crystal	symmetry	system	theory	computed band gap [eV]
trigonal Sc<sub>2</sub>InN<sub>3</sub>	P-3m1	+1% biaxial strain parallel to (0001)	HSEsol	2.15
tetragonal BVO	P4/nbm	[100] axis strained uniaxially by +1.6%	B3LYP	2.65
monoclinic Ta<sub>3</sub>SbO<sub>10</sub>	Pm	[010] axis strained uniaxially by +0.75%	HSE06@PBE	2.52
NbSiCSn	Cm	at 0.5 GPa	DFT (r2SCAN)	0.00
trigonal GaAl<sub>5</sub>N<sub>6</sub>	P31m	-	GW (G₀W₀@PBEsol)	5.14
tetragonal tungsten trisulfide	P4/ncc	-	hybrid DFT (HSE06)	1.45
CaSnHf2O6	P4/mmm	on the lattice of PbSnHf2O6	DFT (r2SCAN)	3.21
trigonal HfRuN<sub>2</sub>	P3m1	using the HfNbN<sub>2</sub> cell parameters	r2SCAN+rVV10	0.00